Q: What does r2SCAN give for the tungsten ruthenium gallium boride W<sub>2</sub>Ru<sub>5</sub>GaB<sub>2</sub> (P4/mbm, tetragonal)?
A: The states at Fermi level with spin-orbit coupling is 0.24 per eV per atom.

Q: What does r2SCAN+rVV10 give for intermetallic PtAuBi<sub>6</sub> (R-3, rhombohedral)?
A: The states at Fermi level with spin-orbit coupling is 0.63 per eV per atom.

Task: estimate the r2SCAN result for intermetallic Pt<sub>5</sub>Cu<sub>2</sub>Al (Pbam, orthorhombic).
Answer: states at Fermi level with spin-orbit coupling 0.56 per eV per atom and cohesive energy with spin-orbit coupling 5.05 eV/atom

Task: estimate the r2SCAN result for intermetallic YAu<sub>8</sub>Zn<sub>4</sub> (I4/mmm, tetragonal).
Answer: states at Fermi level with spin-orbit coupling 0.32 per eV per atom

Q: What does r2SCAN give for intermetallic Pd<sub>2</sub>PtIn (P4/mmm, tetragonal)?
A: The states at Fermi level with spin-orbit coupling is 0.66 per eV per atom.

Q: What does r2SCAN give for AuIn2S (R-3m)?
A: The states at Fermi level with spin-orbit coupling is 0.29 per eV per atom.

Q: What does r2SCAN+U give for the manganese scandium iridium oxide MnScIrO<sub>6</sub> (P-31c, trigonal)?
A: The states at Fermi level with spin-orbit coupling is 0.23 per eV per atom.

Task: estimate the r2SCAN result for the yttrium chromium platinum germanide Y<sub>2</sub>CrPt<sub>4</sub>Ge<sub>3</sub> (P-4m2, tetragonal).
Answer: states at Fermi level with spin-orbit coupling 0.61 per eV per atom

Q: What does r2SCAN give for Au4SnSb2 (C2/c)?
A: The states at Fermi level with spin-orbit coupling is 0.32 per eV per atom.

Q: What does r2SCAN+rVV10 give for Hg<sub>3</sub>Tl<sub>6</sub>Se<sub>2</sub>S (C2/m, monoclinic)?
A: The states at Fermi level with spin-orbit coupling is 0.06 per eV per atom.

Q: What does r2SCAN give for intermetallic Sc<sub>2</sub>HfZn (P4/mmm, tetragonal)?
A: The states at Fermi level with spin-orbit coupling is 0.85 per eV per atom and the cohesive energy with spin-orbit coupling is 4.05 eV/atom.

Task: estimate the r2SCAN result for intermetallic Rh<sub>5</sub>IrPt<sub>4</sub> (P4/mmm, tetragonal).
Answer: states at Fermi level with spin-orbit coupling 1.39 per eV per atom and cohesive energy with spin-orbit coupling 5.36 eV/atom

Q: What does r2SCAN give for intermetallic Ca<sub>3</sub>AgSn<sub>3</sub> (C2/m, monoclinic)?
A: The states at Fermi level with spin-orbit coupling is 0.24 per eV per atom.

Q: What does r2SCAN give for intermetallic La<sub>3</sub>Cu<sub>2</sub>Au (P-3m1, trigonal)?
A: The states at Fermi level with spin-orbit coupling is 0.73 per eV per atom.

Task: estimate the r2SCAN result for the potassium mercury zinc fluoride K<sub>2</sub>HgZn<sub>3</sub>F<sub>12</sub> (C2/m, monoclinic).
Answer: states at Fermi level with spin-orbit coupling 0.24 per eV per atom

Task: estimate the r2SCAN result for the palladium tin antimonide Pd<sub>4</sub>SnSb (C2/m, monoclinic).
Answer: states at Fermi level with spin-orbit coupling 0.44 per eV per atom

Task: estimate the r2SCAN result for Fr3Zn2F8 (R-3m).
Answer: states at Fermi level with spin-orbit coupling 0.68 per eV per atom

Task: estimate the r2SCAN+rVV10 result for AgMnTe2 (P21/m).
Answer: states at Fermi level with spin-orbit coupling 0.42 per eV per atom

Q: What does r2SCAN give for intermetallic Sc<sub>2</sub>Au<sub>17</sub> (R-3m, rhombohedral)?
A: The states at Fermi level with spin-orbit coupling is 0.40 per eV per atom.

Task: estimate the r2SCAN result for intermetallic Y<sub>3</sub>Ni<sub>2</sub>Sn<sub>7</sub> (Cmmm, orthorhombic).
Answer: states at Fermi level with spin-orbit coupling 0.30 per eV per atom

Task: estimate the r2SCAN result for Au6GeBi2 (P-3m1).
Answer: states at Fermi level with spin-orbit coupling 0.41 per eV per atom

Q: What does r2SCAN give for intermetallic CaCuAu<sub>4</sub>Al<sub>2</sub> (R-3m, rhombohedral)?
A: The states at Fermi level with spin-orbit coupling is 0.35 per eV per atom.

Task: estimate the r2SCAN result for intermetallic YTaPd<sub>6</sub> (P4/mmm, tetragonal).
Answer: states at Fermi level with spin-orbit coupling 0.35 per eV per atom

Q: What does r2SCAN give for the silver bismuth fluoride Ag<sub>3</sub>BiF<sub>8</sub> (P2, monoclinic)?
A: The states at Fermi level with spin-orbit coupling is 0.06 per eV per atom.

Task: estimate the r2SCAN result for intermetallic Nb<sub>5</sub>WMn<sub>4</sub> (P4/mmm, tetragonal).
Answer: states at Fermi level with spin-orbit coupling 0.53 per eV per atom and cohesive energy with spin-orbit coupling 5.18 eV/atom

Q: What does r2SCAN+rVV10 give for the niobium ruthenium telluride NbRuTe (R-3m, rhombohedral)?
A: The states at Fermi level with spin-orbit coupling is 0.61 per eV per atom.

Q: What does r2SCAN give for NiAu2Zn (P4/mmm)?
A: The states at Fermi level with spin-orbit coupling is 0.27 per eV per atom.

Task: estimate the r2SCAN+U+rVV10 result for the thallium manganese bromide Tl<sub>2</sub>MnBr<sub>5</sub> (P4/mmm, tetragonal).
Answer: states at Fermi level with spin-orbit coupling 0.16 per eV per atom

Task: estimate the r2SCAN result for intermetallic HfFe<sub>4</sub>Al (F-43m, cubic).
Answer: states at Fermi level with spin-orbit coupling 0.70 per eV per atom and cohesive energy with spin-orbit coupling 4.87 eV/atom

Q: What does r2SCAN give for intermetallic Mg<sub>4</sub>In<sub>5</sub>Sn (P4/mmm, tetragonal)?
A: The states at Fermi level with spin-orbit coupling is 0.43 per eV per atom.

Q: What does r2SCAN give for intermetallic TaCoGa<sub>5</sub> (P4/mmm, tetragonal)?
A: The states at Fermi level with spin-orbit coupling is 0.36 per eV per atom.

Task: estimate the r2SCAN result for intermetallic Hf<sub>2</sub>Ga<sub>3</sub>Al<sub>3</sub> (Pmmm, orthorhombic).
Answer: states at Fermi level with spin-orbit coupling 0.41 per eV per atom